Computed values

gaseous Ni(CO)2(OH2)⁻ (doublet, in loosely held pieces, anion of: aquadicarbonylnickel) was studied in ωB97X-D3(BJ), where its E_ZPE equals 1.025 eV, its lowest normal-mode frequency (harmonic) equals 38 cm^-1 and its maximum harmonic wavenumber ν̃_max equals 3802 cm^-1. Al on Ga's site next to a vacancy of O in InGaZnO4 [P2/m] (Ga and Zn ordered in rows, charge 0, on the O site with 2 Ga at 1.88 to 2.15 Å and 2 Zn at 1.97 Å) was studied in r2SCAN meta-GGA (remark: such values missed their lab check), where its initial-state O 1s core-level shift (CLS) in binding energy vs. pristine bulk, mean over 2 atoms 4.1 Å from the defect centre equals -0.04 eV. MoOCl4 adsorbed on a full inhibitor layer of bis(dimethylamino)dimethylsilane (bound by SiMe2(NMe2)2 → SiC6H17N2* + ½ H2; 2.0 per nm²) on pristine Mo(110) (cell footprint 1.54 nm²) was studied in r²SCAN+rVV10 (remark: the adsorbed precursor is ionized, so this holds only at about one per cell), where its closest approach of the molecule's Cl to any inhibitor H atom equals 2.64 Å, its height of the precursor Mo atom above the topmost heavy atom of the undisturbed layer equals 0.9 Å and its Bader charge of the adsorbate equals -0.92 e. Within HSE06 ΔSCF on r²SCAN+rVV10 geometries, a Ru atom (in C8H8O2Ru; bonded to 6 C, and to O of the surface) of the adsorbed product of the step Ru(chd)(CO)3 → Ru(chd)(CO)2* + CO (chd = 1,3-cyclohexadiene) on hydroxylated α-Al2O3(0001), with 15.3 bridging OH per nm² (coverage 0.73 per nm²) (remark: not checked against measurements; the product may have lower forms; less sure for a transition metal in a compound) is found to have a core-level Ru 3d5/2 binding-energy shift (relative to Ru bonded to 7 C in gaseous Ru(chd)(CO)3) of -1.87 eV. Within r²SCAN + one-dimensional multiphonon theory with HSE06 coupling, a sulfur-on-oxygen substitution in baddeleyite-type hafnia (O site, CN = 3 (Hf), d_avg = 2.08 Å, M = 0 μB (q = 0), 1 μB (q = -1)) (remark: one charge would lose its carrier to a band; from an extrapolated curve; near or past the s-wave limit, so it only shows fast capture; such values missed their lab check badly, and real capture can be far faster) is found to have an electron capture cross-section σ_n at 300 K via direct multiphonon emission, defect charge q = 0 before capture of 5.6e-17 cm². Within r²SCAN+rVV10//rev-vdW-DF2, solid-phase Cr(CO)₆ (molecular crystal, orthorhombic, sp. gr. Pnma, 4 f.u. per unit cell) (remark: the same calculation in rev-vdW-DF2 missed its lab check on differences between like compounds; melting and decomposition are ignored) is found to have a vapour pressure at -50 °C expressed as log₁₀(p/Pa) of -3.6, a vapour pressure at 0 °C expressed as log₁₀(p/Pa) of -0.2, a vapour pressure at 25 °C expressed as log₁₀(p/Pa) of 1.1, a vapour pressure at 50 °C expressed as log₁₀(p/Pa) of 2.2 and a T_sub(P_vap = 1 Torr) of 322 K. Within r2SCAN meta-GGA, an iron-on-gallium substitution paired with a phosphorus-on-nitrogen substitution in gallium nitride (charge +1, C3v symmetry, local vibrational mode: the 2nd highest of 2, 2-fold degenerate, in a phonon gap) is found to have a mode kinetic energy fraction on the defect P of 0.74, a fraction of the mode's kinetic energy on a Ga atom 2.26 Å from the defect's P atom of 0.08, a higher of the kinetic energy distribution (KED) fractions for the 2 gallium atoms 2.25 Å from the defect's phosphorus of 0.08 and a kinetic energy fraction of the mode localized on the smaller contributor of the 2 Ga neighbors at 2.25 Å from the defect P of 0.07. Within PBEsol on r²SCAN geometries, the recoil ejection of Cu from the surface of pristine Cu(110) (kick along the outward normal to the Cu atom, which has 7 Cu-Cu bonds to the surface and is outermost, 0.72 nm² cell at 0 K) (remark: the same calculation in r2SCAN missed its lab check on differences between elements' cohesive energies) is found to have an energy cost of removing a neutral copper atom with all atomic positions fixed of 4.43 eV. Within PBEsol on rescaled r²SCAN geometries, cleavage fracture on a (111) plane decorated with Os_Al substitutional defects in aluminum [No. 225] (1 Os per 4 primitive in-plane unit cells (planar density 3.63 × 10¹⁴ cm⁻²), electrically neutral cell, fracture plane between layers initially 2.30 Å apart) (remark: the same calculation in r2SCAN missed its lab check) is found to have a change in relaxed work of separation per Os atom (bulk-to-surface segregation energy, negative if embrittling) of 0.56 eV and a relative change in relaxed W_sep vs. the pure crystal of 16.4 %. Within CCSD(T)//ωB97X-D3(BJ), the gas-phase dissociation BH2(NMe2) → BH(NMe2) + H (remark: not checked against measurements) is found to have a D_0 of 4.53 eV. Within ωB97M(2)//PBE0-D3(BJ), the gas-phase reaction ZnEt2(PMe3) → ZnEt2 + PMe3 (remark: not checked against measurements) is found to have a BDE_298 of 32.4 kJ mol⁻¹. Within r²SCAN on r²SCAN+rVV10 geometries, a surface Ti atom (bonded to 8 Si, and to Cl of the adsorbate; level with the adsorbate-free surface's top heavy atom; one of 2 alike) beside intact adsorbed SiCl4 on clean C54 TiSi₂(001) surface (areal coverage of 0.64 per square nanometer) (remark: the thin slab distorts; the surface is metastable, as it has a lower form; at best metastable, as a reacted form is lower) is found to have a Ti Bader charge (ground state) of 1.23 e and an atoms-in-molecules (AIM) charge on Ti with the core vacancy present and its charge counted of 0.83 e.